Computed values

r²SCAN predicts that Cu2AgLaF8 (space group I-4, No. 82) has an effective mass of holes in the a–b plane of 5.6 m0. r²SCAN gives V2FeCo2 (space group Cmc21) a Co–Co nearest-neighbor distance of 2.40 Å, a nearest-neighbour bond length d(V–Co) of 2.40 Å and a nearest-neighbour bond length d(V–Fe) of 2.40 Å. r²SCAN+U gives Cr2MnSrO8 (space group P-3m1, No. 164) a bulk modulus of 67 GPa. r²SCAN predicts that RuY3Ba (space group Pmma, No. 51) has a V/N of 33.8 Å3/atom. r²SCAN gives In3Au5Ba2 (space group Ibam, No. 72) an In 5p electron count per atom (filled states) of 2.5 and an indium 5p band centre (filled states only, Fermi level at zero) of -2.89 eV. r²SCAN predicts that VIr2Pd (space group Ama2) has a bulk modulus of 298 GPa. r²SCAN gives SnPdRuMg (space group F-43m, No. 216) a mean atoms-in-molecules (AIM) basin volume for Mg of 5.2 Å3, a mean atoms-in-molecules (AIM) basin volume for Ru of 21.2 Å3, a mean atoms-in-molecules (AIM) basin volume for Pd of 19.9 Å3 and a mean atoms-in-molecules (AIM) basin volume for Sn of 17.4 Å3. r²SCAN gives Ga3V5 (space group I4/mcm, No. 140) (remark: metallic, and in good metals electrons carry most of the heat) a B/G of 1.44, a longitudinal sound velocity of 6.11 km/s, a shear wave velocity of 3.67 km/s, an average sound velocity of 4.06 km/s, a Debye characteristic temperature of 500 K and a minimum phonon thermal conductivity of 1.3 W/mK.